compound	space group	system	functional	remark	result
ordered PbS0.5Se0.5	R-3m, rhombohedral	-	SevenNet-l3i5 (machine-learned potential)	-	ΔEf -0.6 eV/atom
strontium cadmium antimonide SrCd2Sb2	P-3m1, trigonal	-	PBEsol	without LO-TO splitting	highest Γ-point phonon frequency 140 cm-1
ordered AlSe0.5S0.5	R3m, rhombohedral	-	PBE+D4	-	harmonic mean of the directional hole effective masses 0.478 mₑ
intermetallic Pd5AuSn2	Amm2, orthorhombic	-	PBEsol	-	DOS within ~0.2 eV of EF 0.372 states/eV per atom
scandium yttrium nitride ScYN2	P4/mmm, tetragonal	keeping the ScInN2 lattice	PBEsol	-	elastic stiffness constant C44 144.8 GPa
HfGeZrTiO8	I-4, tetragonal	+2.4% (001) biaxial strain, out-of-plane dimension fixed	r2SCAN	-	mean NN distance 1.893 Å; smallest first-neighbour distance of titanium 1.878 Å; first-shell Ti bond distance (max.) 1.878 Å
PbSi2C3	P6_3mc, hexagonal	-	PET-OMat-S (machine-learned potential)	-	K0 151 GPa
magnesium nickel telluride MgNiTe4	P2_1/c, monoclinic	-	PBEsol	-	a-axis lattice constant 6.670 Å; lattice parameter b 6.656 Å; c-axis length 6.690 Å; calculated density 6.635 g/cm^3; mean NN distance 2.630 Å; cell angle beta (conventional cell) 90.67 °